PBEsol ΔSCF on r2SCAN+rVV10 geometries predicts that an O atom (in Cl3H2HfO3Si; bonded to Si and Hf) of the adsorbed product of the step Hf-O-H* + SiCl4 → Hf-O-SiCl3* + HCl (earlier: HfCl4 binds at O-H and loses Cl as HCl, then H2O replaces the grafted group's Cl with OH, releasing HCl (three times)) on silanol-terminated SiO2 (α-cristobalite, (101) face) with 4.9 single ≡Si–OH sites per nm² (surface coverage 0.61 nm⁻²) (remark: its lab check passed, but had no case like this; the product may have lower forms) has an O 1s BE (vs. E_vac of the adsorbate-free surface, one-point calibration to experiment) of 537.36 eV and a XPS chemical shift of O 1s from the substrate component of -0.58 eV.
r2SCAN ΔSCF on r2SCAN+rVV10 geometries predicts that a surface O atom (bonded to Zn and 2 In, and to Mg of the adsorbate; 1.8 Å below the adsorbate-free surface's top heavy atom) beside reacted MgCp2 (split into C5H5Mg (on O and Zn) and C5H5 (on In)) on bare a-InGaZnO4 surface (surface coverage 0.86 nm⁻²) (remark: its lab check passed, but had no case like this; one small patch, and a learned potential made the glass; other products may be lower) has an O 1s BE (vs. E_vac of the adsorbate-free surface, one-point calibration to experiment) of 535.84 eV, a XPS chemical shift of O 1s from the substrate component of -0.20 eV, an O 1s initial-state shift vs. the substrate line of 0.03 eV and a relaxation contribution to the O 1s chemical shift with respect to the substrate peak of -0.23 eV.
PBEsol ΔSCF on r2SCAN+rVV10 geometries predicts that a surface O atom (bonded to 2 H and Hf; donating an H bond to F, donating an H bond to O; 1.2 Å below the adsorbate-free surface's top heavy atom) beside intact adsorbed BF3 on amorphous HfO2 with 6.7 OH per nm² (coverage 0.84 per nm²) (remark: its lab check passed, but had no case like this; one small patch, and a learned potential made the glass; a bond of the surface opens) has an O 1s BE (vs. E_vac of the adsorbate-free surface, one-point calibration to experiment) of 537.77 eV and a XPS chemical shift of O 1s from the substrate component of 3.26 eV.
r2SCAN ΔSCF on r2SCAN+rVV10 geometries predicts that a surface O atom (bonded to 2 Al; 4.9 Å below the adsorbate-free surface's top heavy atom) beside reacted MoF6 (split into F5MoO (with O from the slab, with no bond to the surface) and F (on Al)) on amorphous Al2O3 surface at a coverage of 7.2 OH per nm² (surface coverage 0.90 nm⁻²) (remark: its lab check passed, but had no case like this; one small patch, and a learned potential made the glass; the surface is metastable, as it has a lower form; includes a rearrangement of the slab; other products may be lower) has an O 1s BE (vs. E_vac of the adsorbate-free surface, one-point calibration to experiment) of 534.51 eV, a XPS chemical shift of O 1s from the substrate component of -1.52 eV, an O 1s initial-state shift vs. the substrate line of -1.47 eV and a relaxation contribution to the O 1s chemical shift with respect to the substrate peak of -0.05 eV.
r2SCAN ΔSCF on r2SCAN+rVV10 geometries predicts that an O atom (bonded to C; O-C 1.14 Å) of intact adsorbed W(CO)6 on O(2×1)/Mo(110) with threefold-hollow adsorption at θ_O = 0.5 (surface coverage 0.89 nm⁻²) (remark: its lab check passed, but had no case like this; at best metastable, as a reacted form is lower) has an EB(O 1s) (EF = 0, calibrated to one experimental line) of 533.05 eV.